Calculated properties

Q: What does PET-OMat-S (machine-learned potential) give for In3AlSbAs3 (space group Amm2)?
A: The lowest q = 0 optical phonon frequency ν_opt (minus sign if imaginary) is 38.01 cm-1.

Q: What does DFT (PBEsol) give for Zr2TiCu (space group P4/mmm) (+3% biaxial strain in the (100) plane) (remark: without LO-TO splitting)?
A: The highest phonon wavenumber at q = 0 (without LO–TO splitting) is 216 cm-1.

Q: What does r²SCAN+SOC give for Cd2Cs2Po2S (space group #12)?
A: The computed min. direct gap is 0.932 eV.

Q: What does PET-OMAD-S (machine-learned potential) give for Au2Cl3IK2 (space group #8)?
A: The formation energy is -0.97 eV/atom.